Computed values

Na₂ZnGeO₄ [Pc] / derived from HSE06, and from the study of self-trapping (r2SCAN, with the carrier's self-interaction removed), with any spin-orbit correction / calculated band gap (including any spin-orbit correction) minus the self-trapped hole level depth 3.10 eV
β-Li₃PO₄ / derived from HSE06, and from the study of self-trapping (r2SCAN, with the carrier's self-interaction removed), with any spin-orbit correction / calculated band gap (including any spin-orbit correction) minus the self-trapped hole level depth 5.35 eV